Compound  Space group  Functional  Remark  Result
strontium gold antimonide (SrAuSb)  P6̄m2  HSE06  -  second-order elastic constant C13 17.83 GPa; second-order elastic constant C33 73.30 GPa; second-order elastic constant C44 17.94 GPa; VRH Poisson's ratio 0.281; longitudinal acoustic velocity (polycrystalline average) 3.361 km/s; polycrystalline transverse sound velocity 1.856 km/s
potassium beryllium antimonide (KBeSb)  P6̄m2  HSE06  -  second-order elastic constant C13 5.48 GPa; second-order elastic constant C33 48.72 GPa; second-order elastic constant C44 12.95 GPa; VRH Poisson's ratio 0.208; longitudinal acoustic velocity (polycrystalline average) 4.399 km/s; polycrystalline transverse sound velocity 2.671 km/s
Rh₃CoGa₂ intermetallic  P3̄m1  PBEsol  -  second-order elastic constant C13 152.8 GPa; second-order elastic constant C33 355.7 GPa; second-order elastic constant C44 78.25 GPa; maximum spin magnetic moment on a single atom 1.871 μB; VRH Poisson's ratio 0.341; longitudinal acoustic velocity (polycrystalline average) 5.534 km/s
ordered Mg₀.₄Zn₀.₆O  I4̄m2  PBEsol  -  second-order elastic constant C13 122.3 GPa; second-order elastic constant C33 157.2 GPa; second-order elastic constant C44 67.97 GPa; VRH Poisson's ratio 0.361; longitudinal acoustic velocity (polycrystalline average) 6.482 km/s; polycrystalline transverse sound velocity 3.025 km/s
cesium iridium selenide (CsIrSe₂)  P3̄m1  PBEsol  -  second-order elastic constant C13 34.61 GPa; second-order elastic constant C33 99.22 GPa; second-order elastic constant C44 28.73 GPa; VRH Poisson's ratio 0.270; longitudinal acoustic velocity (polycrystalline average) 3.705 km/s; polycrystalline transverse sound velocity 2.080 km/s
MgAg₂SiS₄  I4̄2m  r2SCAN  -  second-order elastic constant C13 54.93 GPa; second-order elastic constant C33 83.00 GPa; second-order elastic constant C44 21.59 GPa; VRH Poisson's ratio 0.371; longitudinal acoustic velocity (polycrystalline average) 4.819 km/s; polycrystalline transverse sound velocity 2.179 km/s
CsNaHgS2  I-4m2  WC  -  second-order elastic constant C13 12.99 GPa; second-order elastic constant C33 32.62 GPa; second-order elastic constant C44 8.60 GPa; VRH Poisson's ratio 0.271; longitudinal acoustic velocity (polycrystalline average) 2.808 km/s; polycrystalline transverse sound velocity 1.574 km/s
magnesium copper gallium selenide (Mg₂CuGaSe₄)  I4̄2m  PBEsol  -  second-order elastic constant C13 48.53 GPa; second-order elastic constant C33 77.78 GPa; second-order elastic constant C44 24.85 GPa; VRH Poisson's ratio 0.345; longitudinal acoustic velocity (polycrystalline average) 4.385 km/s; polycrystalline transverse sound velocity 2.132 km/s
beryllium indium aluminum selenide (BeInAlSe₄)  I4̄  BEEF-vdW  -  second-order elastic constant C13 31.68 GPa; second-order elastic constant C33 62.08 GPa; second-order elastic constant C44 34.14 GPa; VRH Poisson's ratio 0.247; longitudinal acoustic velocity (polycrystalline average) 4.073 km/s; polycrystalline transverse sound velocity 2.360 km/s
cesium calcium lanthanum iodide (CsCaLaI₆)  P312  LDA  doubtful: it relaxed to a cell whose proportions differ from the given one's by over 8%  second-order elastic constant C13 9.00 GPa; second-order elastic constant C33 16.04 GPa; second-order elastic constant C44 3.58 GPa; VRH Poisson's ratio 0.386; longitudinal acoustic velocity (polycrystalline average) 2.089 km/s; polycrystalline transverse sound velocity 0.902 km/s
zinc aluminum tin oxide (ZnAl₂SnO₆)  R3  PBEsol  -  second-order elastic constant C13 103.9 GPa; second-order elastic constant C33 307.3 GPa; second-order elastic constant C44 87.57 GPa; VRH Poisson's ratio 0.281; longitudinal acoustic velocity (polycrystalline average) 7.660 km/s; polycrystalline transverse sound velocity 4.227 km/s
ScPt2Cu  I4/mmm  HSE06  -  second-order elastic constant C13 147.9 GPa; second-order elastic constant C33 237.8 GPa; second-order elastic constant C44 88.74 GPa; VRH Poisson's ratio 0.319; longitudinal acoustic velocity (polycrystalline average) 4.466 km/s; polycrystalline transverse sound velocity 2.302 km/s